DFT results

compound	system	method	remark	result
CH2CHC(CCH)CHC adsorbed on Ru(10-15)	-	RPBE//rev-vdW-DF2	the same calculation in rev-vdW-DF2 missed its lab check	formation energy ΔEf with respect to gaseous CH4 and H2 8.41 eV
SiH3 adsorbed on the Mo(110) surface precovered with 2.9 × 10^14 (CH3)3CN/cm²	surface cell area 1.75 nm²	optB88-vdW//rev-vdW-DF2	the same calculation in rev-vdW-DF2 missed its lab check on clean surfaces; an adsorbed state may be short-lived	formation energy ΔEf with respect to gaseous SiH4 and H2 -1.77 eV
nitrogen substituting for oxygen in amorphous InGaZnO4 generated with a cooling rate of 270 K/ps	n-type limit (EF at the CBM), chemical potentials set by ½N2 and ½O2, original first shell of the O site: Ga at 1.82 Å, In at 2.13 and 2.18 Å	hybrid DFT (HSE06)	a learned potential made the glass; not checked against measurements, and a related check on crystals missed; one site in one model	defect formation energy, q = +1 5.48 eV; defect formation energy, q = -1 4.07 eV
CH2OH on Rh(211)	-	rev-vdW-DF2	this method missed its lab check	ΔE_form with CH4, H2O and H2 gases as the energy reference 0.56 eV